{"formula": "HfNa2Te6U2", "sg": "C2/m, monoclinic", "xc": "r²SCAN+rVV10", "d_NN(Hf–Te) [Å]": 2.92, "d_NN(U–Te) [Å]": 3.13, "d_NN(Na–Te) [Å]": 3.17}
{"formula": "AsCu4KS4", "sg": "P21, monoclinic", "xc": "r2SCAN meta-GGA", "number of 3p electrons per potassium atom in filled states": 6.0, "occupied K 3p band center relative to the valence band maximum [eV]": -14.13, "number of 3d electrons per copper atom in filled states": 9.7, "occupied Cu 3d band center relative to the valence band maximum [eV]": -2.17, "number of 4s electrons per arsenic atom in filled states": 1.8, "occupied As 4s band center relative to the valence band maximum [eV]": -11.19}
{"formula": "Ge3In6La7Ni5", "sg": "P-6, hexagonal", "xc": "r2SCAN meta-GGA", "d_NN(Ni–Ge) [Å]": 2.42, "d_NN(Ni–In) [Å]": 2.72, "d_NN(La–Ni) [Å]": 3.00, "d_NN(La–Ge) [Å]": 3.14}
{"formula": "BaGaO6Te", "sg": "P-31c, trigonal", "xc": "r2SCAN meta-GGA", "5d-projected local density of states at the Fermi level per eV per barium atom": 0.056, "4s-projected local density of states at the Fermi level per eV per gallium atom": 0.00, "4p-projected local density of states at the Fermi level per eV per gallium atom": 0.007, "5s-projected local density of states at the Fermi level per eV per tellurium atom": 0.001, "5p-projected local density of states at the Fermi level per eV per tellurium atom": 0.003, "2p-projected local density of states at the Fermi level per eV per oxygen atom": 1.00}